Simulation summary

We ran r2SCAN meta-GGA on a Zn atom (bonded to 5 O; 3.90 Å from the defect) at an O vacancy (charge 0; the missing O was bonded to 1 In and 2 Ga; nearest metals Ga at 1.8 Å, In at 1.8 Å, Ga at 2.8 Å, Ga at 3.3 Å and Zn at 3.3 Å) in In-Ga-Zn oxide (amorphous, 1:3:2 metal atomic ratio) (remark: such values missed their lab check; a learned potential made the glass) and found that its ⁶⁷Zn C_Q is 8.1 MHz and its EFG tensor asymmetry is 0.57.
We ran LAK on r2SCAN geometries on a Zn atom (bonded to 4 O at 1.94 to 2.00 Å) in amorphous InZnO_x (In/Zn = 1/2) (defect-free, melt-quenched sample 7) (remark: such values missed their lab check; a learned potential made the glass; the sign means little, as η is near 1) and found that its ⁶⁷Zn C_Q is -16.9 MHz.
We ran r2SCAN meta-GGA on a Zn atom (bonded to 5 O; 3.95 Å from the defect) at interstitial H (charge -1; as a hydroxyl; nearest metals Zn at 2.5 Å, Zn at 2.7 Å, In at 2.8 Å, In at 2.8 Å and In at 2.9 Å) in amorphous InZnO_x (In/Zn = 5/1) (remark: such values missed their lab check; a learned potential made the glass; it may ionize in a larger cell; metals trap two of the electrons, and in HSE06 such forms are almost never as stable as charge +1) and found that its ⁶⁷Zn C_Q is 11.3 MHz and its EFG tensor asymmetry is 0.75.
When a Zn atom (bonded to 4 O at 1.94 to 2.05 Å) (the lower in coupling of 2 such) in In-Ga-Zn oxide (amorphous, 5:1:6 metal atomic ratio) (defect-free, melt-quenched sample 6) is calculated with LAK on r2SCAN geometries (remark: such values missed their lab check; a learned potential made the glass), the ⁶⁷Zn C_Q is 20.0 MHz.
We ran r2SCAN meta-GGA on a Zn atom (bonded to 4 O; to 5 O without the defect; 2.43 Å from the defect) at an O vacancy with one H 3.9 Å away (charge +1; as H on metal; the missing O was bonded to 1 In and 3 Zn; the metals nearest to the vacant site are Zn at 2.0 Å, Zn at 2.1 Å, Zn at 2.4 Å, In at 2.5 Å and In at 3.0 Å) in In-Ga-Zn oxide (amorphous, 3:1:1 metal atomic ratio) (remark: such values missed their lab check; a learned potential made the glass) and found that its ⁶⁷Zn C_Q is -19.6 MHz and its EFG tensor asymmetry is 0.80.
When a Zn atom (bonded to 3 O at 1.81 to 2.02 Å) in In-Ga-Zn oxide (amorphous, 2:1:3 metal atomic ratio) (defect-free, melt-quenched sample 5) is calculated with r2SCAN with semicore states (remark: such values missed their lab check; a learned potential made the glass), the ⁶⁷Zn C_Q is 53.1 MHz.
We ran LAK on r2SCAN geometries on a Zn atom (bonded to 5 O; 3.78 Å from the defect) at interstitial H (charge -1; as H on metal; nearest metals Zn at 1.7 Å, In at 1.9 Å, Zn at 2.6 Å, In at 3.2 Å and In at 3.3 Å) in amorphous In-Ga-Zn oxide (In:Ga:Zn = 5:1:3) (remark: such values missed their lab check; a learned potential made the glass; usually not the lowest form at this charge; includes a lasting rearrangement of the glass) and found that its ⁶⁷Zn C_Q is -7.6 MHz.
When a Zn atom (bonded to 5 O; 2.58 Å from the defect) at interstitial H (charge -1; as a hydroxyl; nearest metals Ga at 2.5 Å, Ga at 2.5 Å, Ga at 2.5 Å, Zn at 2.6 Å and Ga at 3.2 Å) in amorphous GaZnO_x (Ga/Zn = 5/1) is calculated with r2SCAN meta-GGA (remark: such values missed their lab check; a learned potential made the glass; metals trap two of the electrons), the ⁶⁷Zn C_Q is -18.1 MHz and the EFG tensor asymmetry is 0.49.